First-principles data

Si(100)-(2×1), with one H on each dimer atom versus methylated amorphous SiO2 (a model of SiOCH), with 2.8 Si-CH3 and 1.4 OH per nm², initial uptake of SiH3(NSi2H6) with no inhibitor, precursor at 10 Pa
functional: transition-state theory on HSE06-D3(BJ)//r²SCAN+rVV10 (no better than guessing on published processes)
remark: r2SCAN+rVV10 missed its lab check on sticking probabilities; first steps on ideal surfaces, not a film's selectivity; one patch of a glass that a learned potential made; the slab may have a lower form; this approach missed its lab check on selectivity
log10 of the ratio of the uptake rate on H-terminated Si to that on SiOCH at 150 °C: -7.6
log10 of the ratio of the uptake rate on H-terminated Si to that on SiOCH at 250 °C: -6.1
log10 of the ratio of the uptake rate on H-terminated Si to that on SiOCH at 350 °C: -5.1